Formula, Symmetry, Case, Theory, Remark, Result
TiS2, R-3m, "substitutional P impurity at the S site (P_{S}), under the most favorable growth conditions for the defect", r2SCAN+rVV10 with HSE06 band edges, further charges may be stable, formation energy with the Fermi level at midgap 2.34 eV
wurtzite GaN, P6_3mc, B-C pair (B_{Ga}–C_{Ga}), r2SCAN meta-GGA, -, (+/2+) CTL above the VBM 0.08 eV
alpha-CaAlF5, -, substitutional Mg impurity at the Al site (Mg_{Al}), r2SCAN with HSE06 band edges, further charges may be stable, full width at half maximum of the emission band at room temperature for electron capture at charge 0 0.96 eV
Mo3CoB3, Cmcm, "(001) surface, ending in MoB over MoB and MoB", r2SCAN meta-GGA, -, workfunction 4.2 eV
CoCr2Se4, C2/m, "(110) slab, Se-terminated, with Cr beneath", r2SCAN meta-GGA, -, surface energy γ 0.8 J/m2
AgCd2AlO4, I-42m, "(110) slab, AgAlO2-terminated, with O beneath, from the bulk band edges", r2SCAN meta-GGA, -, IP 5.7 eV
Si-I, -, C-Cl pair (C_{Si}–Cl_{i}), HSE06 hybrid DFT, shallow levels aren't counted, highest thermodynamically stable charge state 1 e; lower limit of the stable charge-state range -1 e
Sc0.733Mg0.267S, Fm-3m, random mixed crystal, r2SCAN meta-GGA, -, mixing energy per atom (ΔE_mix) 33.1 meV atom⁻¹; Ω (regular solution model) 0.339 eV per shared site; ρ 3.35 g/cc; excess volume relative to Vegard's law 0.4 %
BaF4, P2_1/m, "(010) slab, BaF4-terminated, with BaF4 beneath, from the bulk band edges", HSE06 hybrid DFT, -, E_vac − E_CBM 5.4 eV
A-type La2O3, -, substitutional C impurity at the O site (C_{O}), HSE06 hybrid DFT, the host may rearrange around C_O(+6); C_O(+6) may not be converged; shallow levels aren't counted, highest thermodynamically stable charge state 6 e
moganite (SiO2), C2/c, "substitutional P impurity at the Si site (P_{Si}), Wyckoff position 8f (0.17, 0.25, 0.15)", r2SCAN with HSE06 band edges, -, (−/+) CTL above the VBM 6.07 eV; (−/+) CTL below the CBM 1.70 eV
C7H6Cl2N4, P2_1/c, "N vacancy (V_{N}), 4e site (0.23, 0.74, 0.64)", r2SCAN+rVV10 with HSE06 band edges, -, no. of unpaired electrons for defect charge +1 0.00; no. of unpaired electrons for defect charge 0 1; no. of unpaired electrons for defect charge -1 0.00
Ca2Mg2GeSi, P4mm, "interstitial H, in the growth that favours it most", r2SCAN with HSE06 band edges, -, charge-state +1 formation energy (EF at the VB maximum) 1.03 eV; charge-state 0 formation energy (EF at the VB maximum) 0.78 eV; charge-state -1 formation energy (EF at the VB maximum) 0.79 eV
P2Se3, P2_1/c, -, r2SCAN+rVV10, -, P–Se nearest-neighbor distance 2.28 Å
ordered CuInTe0.5S1.5, C2, "In-on-Cu antisite defect (In_{Cu}), under the most favorable growth conditions for the defect", r2SCAN with HSE06 band edges, further charges may be stable, formation energy with the Fermi level at midgap 0.59 eV
Sr2NbN3, C2/c, "N vacancy (V_{N}), Wyckoff position 8f (0.17, 0.34, 0.37)", r2SCAN with HSE06 band edges, further charges may be stable, (2+/3+) CTL above the VBM 0.09 eV; (2+/3+) CTL below the CBM 3.27 eV; (+/2+) CTL above the VBM 1.18 eV; (+/2+) CTL below the CBM 2.18 eV; (0/+) CTL above the VBM 2.48 eV; donor ionization energy (0/+) 0.88 eV
15R-ZnS, -, "Zn interstitial (Zn_{i}), under the most favorable growth conditions for the defect", r2SCAN with HSE06 band edges, -, charge-state +2 formation energy (EF at the VB maximum) -1.22 eV; charge-state +1 formation energy (EF at the VB maximum) 1.04 eV; charge-state 0 formation energy (EF at the VB maximum) 3.40 eV; charge-state -1 formation energy (EF at the VB maximum) 7.42 eV; charge-state -2 formation energy (EF at the VB maximum) 10.80 eV
K3B6O10Br, R3m, "Ba on K's site, in the growth that favours it most", r2SCAN with HSE06 band edges, -, formation energy with the Fermi level at midgap -0.01 eV
Cd2BeO3, Cmc2_1, "(110) slab, O-terminated, with CdBeO beneath", r2SCAN meta-GGA, -, mean tensile surface stress (τ11 + τ22)/2 -1.0 N/m
CaRu2As2, I4/mmm, "neutral Ru vacancy (V_{Ru}), at the Ru-rich extreme", r2SCAN meta-GGA, -, formation energy 0.8 eV
Ta2O4.667Se0.333, C2/c, random mixed crystal, HSE06 hybrid DFT, "The cell didn't keep the structure that is given, since its atoms moved up to 0.9 Å from their sites, so its values are those of a distorted form", calculated band gap with SOC 1.94 eV
AlV3O9, C2/c, "Al vacancy (Vac_{Al}), under the most favorable growth conditions for the defect", r2SCAN with HSE06 band edges, -, charge-state +3 formation energy (EF at the VB maximum) 1.59 eV; charge-state +2 formation energy (EF at the VB maximum) 2.08 eV; charge-state 0 formation energy (EF at the VB maximum) 4.49 eV; charge-state -3 formation energy (EF at the VB maximum) 11.50 eV
K5AgO2S, P4/mmm, "Ag vacancy (V_{Ag}), under the most favorable growth conditions for the defect", r2SCAN+rVV10 with HSE06 band edges, -, charge-state +2 formation energy (EF at the VB maximum) 1.63 eV; charge-state +1 formation energy (EF at the VB maximum) 1.17 eV; charge-state 0 formation energy (EF at the VB maximum) 2.04 eV; charge-state -1 formation energy (EF at the VB maximum) 3.62 eV
monoclinic GaAlO3, C2/m, substitutional Mg impurity at the Al site (Mg_{Al}), HSE06 hybrid DFT, further charges may be stable, ZPL position for electron capture by a center of charge 0 4.53 eV; structural relaxation energy after a defect of charge 0 captures an electron 1.31 eV; average phonon energy ⟨ħω⟩ for electron trapping at a defect of charge 0 66 meV; Huang–Rhys factor (lower bound) for electron capture in the 0 charge state 20.0; classical activation energy for non-radiative electron capture by a centre of charge 0 1.97 eV; emission maximum assuming radiative electron capture by a center of charge 0 3.22 eV
WO3, P4/nmm, "(001) surface, ending in half a plane of O over W", r2SCAN meta-GGA, -, outward relaxation of surface O atoms relative to the slab center 0.11 Å
β-Si3N4, -, "Fe hopping between interstitial positions, q = +1, unpaired electrons: 3", RPA+ on r2SCAN's orbitals, this method missed its lab check, migration barrier along [0 0 1] 0.53 eV
C4H6Ag2F6O7S2, P-1, -, r2SCAN+rVV10, -, layer thickness d (between outermost atomic centres) 9.52 Å; bulk interlayer spacing 10.49 Å; closest interlayer contact distance 2.54 Å
chalcopyrite In0.5Ga0.5P, -, "In-on-Ga antisite defect (In_{Ga}), under the most favorable growth conditions for the defect", r2SCAN with HSE06 band edges, -, charge-state 0 formation energy (EF at the VB maximum) 0.09 eV
La5Sb3Br, P6_3/mcm, "(10-11) slab, terminated by a half layer of Br, with La beneath", r2SCAN+rVV10, -, workfunction 3.0 eV
α-Ge3N4, -, "substitutional Ga impurity at the Ge site (Ga_{Ge}), Wyckoff position 6c at (0.09, 0.83, 0.3), chemical potentials set by the host's decomposition phases", r2SCAN with HSE06 band edges, further charges may be stable, formation energy with the Fermi level at midgap 0.97 eV
rock-salt MgO, -, vacancy-H pair (V_{O}–H_{i}), HSE06 hybrid DFT, -, spin magnetic moment in the +3 charge state 0 Bohr magnetons
BaNi2P4, I4/mmm, "(110) surface, ending in half a plane of Ba over 2 P", r2SCAN meta-GGA, -, workfunction 2.8 eV